Crystal  Symmetry  Method  Bulk modulus [GPa]
ordered GaSb₀.₂₅P₀.₇₅  #186  GFN1-xTB (tight binding)  66